We ran PET-OMAD-S (machine-learned potential) on As$_{\mathrm{N}}$ in delta-WN (space group No. 187) (sublattice concentration 1/18) and found that its substitution energy is 3.51 eV. When Ga$_{\mathrm{Si}}$ in ZrCoSi (space group No. 62) (sublattice concentration 1/8) is calculated with DFT-PBEsol, the substitution energy is 1.14 eV. When Pb$_{\mathrm{Cu}}$ in stannite-type Cu$_2$HgSnSe$_4$ (sublattice concentration 1/8) is calculated with DFT-r2SCAN, the substitution energy is 0.85 eV. When Al substituting for As in LaPtAs (space group P63/mmc) (1 in 12) is calculated with PET-MAD-S 1.6 (machine-learned potential), the substitution energy is 0.80 eV.